DFT results

Cs<sub>2</sub>CdCr<sub>4</sub>O<sub>14</sub>·2H<sub>2</sub>O in P-1 was studied in r²SCAN shifted to the HSE06 gap, where its direct absorption edge (α = 1 μm⁻¹) equals 4.23 eV, its calculated absorption threshold measured from the band-gap energy equals 0.05 eV, its direct absorption edge (α = 10 μm⁻¹) equals 4.37 eV, its coefficient of direct absorption for 589 nm light equals 0.00 per μm and its ideal solar cell efficiency η (thickness L = 0.5 μm, direct absorption) equals 0.0 %. Within r²SCAN shifted to the HSE06 gap, NaGdTi2O6 in Pmn21 is found to have a direct absorption edge (α = 1 μm⁻¹) of 4.11 eV, a calculated absorption threshold measured from the band-gap energy of 0.12 eV, a direct absorption edge (α = 10 μm⁻¹) of 4.44 eV, a coefficient of direct absorption for 589 nm light of 0.00 per μm and an ideal solar cell efficiency η (thickness L = 0.5 μm, direct absorption) of 0.0 %. C<sub>26</sub>H<sub>22</sub>MnN<sub>12</sub> in P-1 was studied in r²SCAN+rVV10 shifted to the HSE06 gap, where its direct absorption edge (α = 1 μm⁻¹) equals 3.31 eV, its calculated absorption threshold measured from the band-gap energy equals 0.14 eV, its direct absorption edge (α = 10 μm⁻¹) equals 5.12 eV, its coefficient of direct absorption for 589 nm light equals 0.00 per μm and its ideal solar cell efficiency η (thickness L = 0.5 μm, direct absorption) equals 1.4 %. Within r²SCAN shifted to the HSE06 gap, MgZnO2 in Pna21 is found to have a direct absorption edge (α = 1 μm⁻¹) of 3.91 eV, a calculated absorption threshold measured from the band-gap energy of 0.02 eV, a direct absorption edge (α = 10 μm⁻¹) of 4.52 eV, a coefficient of direct absorption for 589 nm light of 0.00 per μm and an ideal solar cell efficiency η (thickness L = 0.5 μm, direct absorption) of 0.1 %. cryolite-type Na<sub>3</sub>TiF<sub>6</sub> was studied in r²SCAN+U shifted to the HSE06 gap, where its direct absorption edge (α = 1 μm⁻¹) equals 8.10 eV, its calculated absorption threshold measured from the band-gap energy equals 4.74 eV, its direct absorption edge (α = 10 μm⁻¹) equals 8.24 eV, its coefficient of direct absorption for 589 nm light equals 0.00 per μm and its ideal solar cell efficiency η (thickness L = 0.5 μm, direct absorption) equals 0.1 %. PrPS<sub>4</sub> in I4<sub>1</sub>/acd was studied in r²SCAN shifted to the HSE06 gap (remark: 4f levels left out), where its direct absorption edge (α = 1 μm⁻¹) equals 3.36 eV, its calculated absorption threshold measured from the band-gap energy equals 0.03 eV, its direct absorption edge (α = 10 μm⁻¹) equals 4.08 eV, its coefficient of direct absorption for 589 nm light equals 0.00 per μm and its ideal solar cell efficiency η (thickness L = 0.5 μm, direct absorption) equals 1.8 %. Within r²SCAN shifted to the HSE06 gap, Rb<sub>2</sub>AsOF<sub>5</sub> in I4mm is found to have a direct absorption edge (α = 1 μm⁻¹) of 5.58 eV, a calculated absorption threshold measured from the band-gap energy of 0.08 eV, a direct absorption edge (α = 10 μm⁻¹) of 8.20 eV, a coefficient of direct absorption for 589 nm light of 0.00 per μm and an ideal solar cell efficiency η (thickness L = 0.5 μm, direct absorption) of 0.0 %. Within r²SCAN shifted to the HSE06 gap, magnesium orthotitanate in Pbam is found to have a direct absorption edge (α = 1 μm⁻¹) of 4.52 eV, a calculated absorption threshold measured from the band-gap energy of 0.28 eV, a direct absorption edge (α = 10 μm⁻¹) of 4.80 eV, a coefficient of direct absorption for 589 nm light of 0.00 per μm and an ideal solar cell efficiency η (thickness L = 0.5 μm, direct absorption) of 0.0 %.